First-principles data

Formula  Symmetry  System  Method  Remark  Result
tetragonal Zr₃NbAg₂  P4/mmm  -  MACE-MPA-0 (machine-learned potential)  -  ΔHf -0.02 eV/atom
tetragonal K₂CdSnO₄  I4̄  -  vdW-DF3-opt2  -  electron effective mass m* 0.36 mₑ
orthorhombic YScIn₂N₄  Pmm2  -1% axial strain in the [001] direction  GW (G0W0@HSE06)  -  theoretical electronic band gap 2.58 eV
tetragonal BaLu₂ZnSe₅  I4/mcm  -  PBEsol  -  lowest optical phonon frequency at Γ (imaginary shown as negative) 51.02 cm^-1
tetragonal Ti₂Ir₂NiCuAl₂  P4̄m2  -  optB86b-vdW  -  density of states within about 0.2 eV of the Fermi energy 0.785 states/eV per atom
tetragonal AgHg₂GaS₄  I4̄2m  biaxially strained by +2% in the (001) plane  r2SCAN  -  lowest optical phonon frequency at Γ (imaginary shown as negative) 24.46 cm^-1
cubic Rh₇Sn  Fm3̄m  -  PET-MAD-S 1.6 (machine-learned potential)  -  ΔHf -0.12 eV/atom
monoclinic TlScCl₂F₄  C2/m  -  LDA  doubtful: it includes the strain energy of another functional's geometry  ΔHf -2.56 eV/atom
monoclinic PtAg₃  C2/m  -  LDA  without LO-TO splitting  highest phonon wavenumber at q = 0 (without LO–TO splitting) 208 cm^-1
tetragonal AgBSnO₄  I4̄  -  r2SCAN+rVV10  doubtful: it includes the strain energy of another functional's geometry  ΔHf -1.66 eV/atom
tetragonal SrLiSF  P4/nmm  -  BEEF-vdW  -  electron effective mass m* 0.60 mₑ
Ga5N3As2  R3m  +2% biaxial strain in the (10-10) plane, other dimensions held  r2SCAN  -  strain energy Es 10.43 meV/atom; half-trace of the in-plane stress tensor (compression negative) 5.082 GPa